compound  case  theory  density of states within about 0.2 eV of the Fermi energy [states/eV per atom]  strain energy [meV atom⁻¹]  uniaxial stress σ (positive in tension) [GPa]
cubic scandium nitride  +1% uniaxial strain parallel to [001]  PBEsol  0.030  1.216  3.614